formula; method; remark; reaction energy at infinite separation of the adsorbed species [eV]
the reaction Zr(CH3)2* + H* → Zr(CH3)* + CH4* on Al-terminated D023-ZrAl3(110); r2SCAN+rVV10//rev-vdW-DF2; this method puts whole depositions too far uphill; 0.48